DFT results

With r2SCAN meta-GGA, we obtain for Zr5Ir6In [Immm] a reflectivity at 450 nm of 47 %, a reflectivity at 550 nm of 52 %, a reflectivity at 633 nm of 55 % and a reflectivity at 650 nm of 56 %.
Calculations on HfZrNi [Fddd, orthorhombic] with r2SCAN meta-GGA yield a reflectivity at 450 nm of 55 %, a reflectivity at 550 nm of 61 %, a reflectivity at 633 nm of 62 % and a reflectivity at 650 nm of 62 %.
Calculations on MgIn9Bi2 [P4/mmm, tetragonal] with r2SCAN meta-GGA yield a reflectivity at 450 nm of 84 %, a reflectivity at 550 nm of 84 %, a reflectivity at 633 nm of 85 % and a reflectivity at 650 nm of 84 %.
With r2SCAN meta-GGA, we obtain for LaNi3Cu9 [C2/m, monoclinic] a reflectivity at 450 nm of 56 %, a reflectivity at 550 nm of 59 %, a reflectivity at 633 nm of 60 % and a reflectivity at 650 nm of 61 %.
Calculations on ScMg3Pd2 [Pmc2_1, orthorhombic] with r2SCAN meta-GGA yield a reflectivity at 450 nm of 59 %, a reflectivity at 550 nm of 65 %, a reflectivity at 633 nm of 69 % and a reflectivity at 650 nm of 69 %.
With r2SCAN meta-GGA, we obtain for SnNb3S6 [P6322] a reflectivity at 450 nm of 39 %, a reflectivity at 550 nm of 38 %, a reflectivity at 633 nm of 39 % and a reflectivity at 650 nm of 39 %.
With r2SCAN meta-GGA, we obtain for IrPtIn2 [P4/mmm, tetragonal] a reflectivity at 450 nm of 47 %, a reflectivity at 550 nm of 48 %, a reflectivity at 633 nm of 48 % and a reflectivity at 650 nm of 49 %.
Calculations on GdMn2Ge2 [I4/mmm, tetragonal] with r2SCAN meta-GGA yield a reflectivity at 450 nm of 45 %, a reflectivity at 550 nm of 46 %, a reflectivity at 633 nm of 45 % and a reflectivity at 650 nm of 45 %.